First-principles data

Within HSEsol, ordered CdSnS$_{0.5}$SeTe$_{0.5}$ (space group Pmm2) (2 + 2 superlattice) is found to have a theoretical E$_{gap}$ of 0.00 eV. Within DFT (LDA), a two-dimensional crystal of Sb$_{2}$Se$_{2}$Te (two layers, parallel, Se over Se) (remark: doubtful) is found to have a conduction band minimum below the vacuum level of 4.30 eV. MnP-type rhodium germanide was studied in DFT-r2SCAN, where its N(E) within ~0.4 eV of E$_{F}$ equals 0.416 states/eV per atom. ordered GeS$_{0.75}$SeTe$_{0.25}$ (space group P3m1) was studied in DFT (LDA) (remark: doubtful: it includes the strain energy of another functional's geometry), where its formation energy from the elements equals -0.18 eV atom⁻¹. YLaAl$_{2}$O$_{6}$ (space group R$\bar{3}$) (2 + 2 superlattice) was studied in DFT-PBEsol, where its theoretical E$_{gap}$ equals 4.59 eV. VTiGe$_{2}$Si$_{2}$ (space group P2) (2 + 2 superlattice) was studied in DFT-r2SCAN, where its formation energy from the elements equals -0.33 eV atom⁻¹. Within revPBE+D3(BJ), a two-dimensional crystal of Sb$_{2}$Se$_{3}$ (antimony selenide) (two layers, parallel, Se over a deeper Se) is found to have an ionization energy of 5.06 eV. Within DFT (LDA), a sheet of CdBr2 (two layers, parallel, Br over a deeper Br) is found to have a conduction band minimum below the vacuum level of 4.25 eV.